First-principles data

| Formula | Symmetry | Case | Functional | Remark | Result |
|---|---|---|---|---|---|
| RhLiNa2H6 | P-3m1 | +0.8% (0001) biaxial strain | HSE06 hybrid DFT | without LO-TO splitting | highest phonon wavenumber at q = 0 (without LO–TO splitting) 1930 cm-1 |
| NaSrBi | F-43m | - | DFT (PBEsol) | - | isotropic Poisson ratio (VRH) 0.275; aggregate compressional wave velocity V_P 2.932 km/s; transverse wave speed c_T in a polycrystalline solid 1.632 km/s; Debye temperature derived from elastic moduli 161.1 K |
| GaV2C MAX phase | - | +3.6% [11-20] uniaxial strain | r2SCAN+SOC | - | D(E) averaged from about 0.2 eV below to about 0.2 eV above E_F 0.579 states/eV per atom; strain energy per atom 13.23 meV/atom; stress along the uniaxial loading direction (positive for tension) 9.822 GPa |
| SnAu2Ti | P4/mmm | - | r2SCAN meta-GGA | - | average volume per atom 18.2 Å^3/atom |
| SrLiNaBr4 | Cm | - | DFT (PBEsol) | - | electron effective mass m* 0.35 m0 |
| Nb4V | R-3m | - | r2SCAN meta-GGA | - | ρλ along the c-axis 4.772 10⁻¹⁶ Ω m² |
| Pd3CuZn2 | P4/mmm | - | LAK | - | average volume per atom 14.7 Å^3/atom |
| Mg4BeSSe4 | R3m | - | PET-OMat-S (machine-learned potential) | - | average volume per atom 24.2 Å^3/atom |
| La2Cd4Zn2GaSn | C222 | - | PBEsol+D3(BJ) | doubtful: it includes the strain energy of another functional's geometry | enthalpy of formation -0.28 eV/atom |
| Ru2GaP | P4/mmm | - | rev-vdW-DF2 | - | wavenumber of the lowest-lying optical phonon at the Brillouin zone centre (negative if imaginary) 107.5 cm-1 |
| Rh4Cr | I4/m | uniaxially strained by +1% along [100], zero transverse strain | MGGAC | - | magnetization M 0.34 μB per atom |
| Zn4SeSPo2 | I-4 | +3% [110] uniaxial strain | DFT (PBEsol) | - | wavenumber of the lowest-lying optical phonon at the Brillouin zone centre (negative if imaginary) 49.30 cm-1 |
| beta1-Cu3Al | Fm-3m | - | PET-OMat-S (machine-learned potential) | - | average volume per atom 12.4 Å^3/atom |
| TiZn | P4/nmm | - | HSE06 hybrid DFT | doubtful: it includes the strain energy of another functional's geometry | enthalpy of formation -0.14 eV/atom |
| GaLaSe2 | Pm | - | mBEEF | doubtful: it includes the strain energy of another functional's geometry | enthalpy of formation -1.45 eV/atom |
| BeNaN | Cmce | - | HSE06 hybrid DFT | - | calculated lowest direct bandgap 2.512 eV |